Calculations on Hg₂Ac (space group P6/mmm, hexagonal) with r²SCAN yield a ρ of 11.92 g/cm³, a formation energy with respect to competing phases of -43 meV atom⁻¹, a cohesive energy per atom of 2.06 eV atom⁻¹ and an electronic density of states at the Fermi level N(EF) of 0.70 per eV per atom.